Formula; Symmetry; Case; Theory; Remark; Result
black phosphorus (P); -; substitutional Se (Se_P); hybrid DFT (HSE06); -; zero-phonon transition energy for electron capture by the q = +1 defect 0.38 eV
NASICON-type SrZr4P6O24; -; Nb dopant on a Zr site (Nb_Zr), Wyckoff position 6c at (0, 0, 0.36); r2SCAN with HSE06 band edges; -; zero-phonon line energy E_ZPL for capture of a hole by the defect with charge 0 4.22 eV
anatase (TiO2); -; O self-interstitial (O_i); r2SCAN with HSE06 band edges; further charges may be stable; "zero-phonon transition energy for electron capture by the q = +3 defect 2.51 eV; lattice reorganization energy λ (e⁻ capture, initial q = +3) 1.02 eV; mean phonon energy Eph for capture of an electron by the +3 charge state 87 meV; lower bound on the HR factor for electron capture at charge +3 11.8; classical ΔEb for nonradiative electron capture at charge +3 0.54 eV; peak photon energy emitted if electron capture by the +3 charge state is radiative 1.49 eV"
ordered Hf0.75Zr0.25O2; #1; Nb dopant on a Hf site (Nb_Hf), site at 0 0.5 0.44, multiplicity 1, Wyckoff letter a; r2SCAN with HSE06 band edges; -; "zero-phonon line energy E_ZPL for capture of a hole by the defect with charge 0 3.96 eV; crossing-point barrier for nonradiative multiphonon hole capture by the center in charge state 0 2.65 eV"
In8As7P; F-43m; In vacancy, site 16e at 0.13 0.13 0.13; r2SCAN+rVV10 with HSE06 band edges; -; "zero-phonon line energy E_ZPL for capture of a hole by the defect with charge +2 0.28 eV; E_rel (h⁺ capture at q = +2) 0.46 eV; avg. phonon energy (h⁺ capture at q = +2) 11 meV; lower bound on the electron–phonon coupling strength (Huang–Rhys S) for hole capture at defect charge +2 42.2; crossing-point barrier for nonradiative multiphonon hole capture by the center in charge state +2 0.02 eV"
hexagonal MoTe2; -; Mo self-interstitial (Mo_i); r2SCAN+rVV10 with HSE06 band edges; -; "zero-phonon line energy E_ZPL for capture of a hole by the defect with charge 0 0.71 eV; E_rel (h⁺ capture at q = 0) 0.01 eV; emission peak energy for radiative hole capture in charge state 0 0.70 eV; emission FWHM at 300 K for hole capture in charge state 0 0.05 eV"
double perovskite Ba2MgWO6; Fm-3m; Ba on Mg's site; r2SCAN with HSE06 band edges; -; "zero-phonon transition energy for electron capture by the q = +1 defect 3.13 eV; lattice reorganization energy λ (e⁻ capture, initial q = +1) 1.56 eV; mean phonon energy Eph for capture of an electron by the +1 charge state 54 meV; classical ΔEb for nonradiative electron capture at charge +1 0.40 eV; peak photon energy emitted if electron capture by the +1 charge state is radiative 1.57 eV; PL FWHM (300 K, electron capture, initial charge +1) 0.77 eV"
Ti3Ba4O10; #42; O self-interstitial (O_i); r2SCAN with HSE06 band edges; -; "zero-phonon transition energy for electron capture by the q = -1 defect 1.94 eV; lattice reorganization energy λ (e⁻ capture, initial q = -1) 1.14 eV; mean phonon energy Eph for capture of an electron by the -1 charge state 55 meV; lower bound on the HR factor for electron capture at charge -1 20.6; classical ΔEb for nonradiative electron capture at charge -1 0.14 eV; peak photon energy emitted if electron capture by the -1 charge state is radiative 0.80 eV"